Within r2SCAN+rVV10, Ag2CdSe4Si [I-42m] is found to have a mean on site force constant (Ag) of 53 N/m, a mean on site force constant (Cd) of 78 N/m, a mean on site force constant (Si) of 224 N/m and a mean on site force constant (Se) of 134 N/m.